First-principles data

1. H_i near the Al$_2$O$_3$/InAs(001) interface with In termination, 2.0 Å into the InAs from interface 2, the lower cation-terminated (001) face of InAs against Al2O3, bonded to 1 As at charge +1, bonded to 1 In at charge -1: HISS (remark: one site in one model; one charge is only metastable; includes a wider rearrangement of the stack; not converged with the cell's size; the same calculation in HSE06 missed its lab check) E(+1/0) − E$_V$, with E$_V$ of InAs 1.82 eV, E(+1/-1) − E$_V$, with E$_V$ of InAs 1.17 eV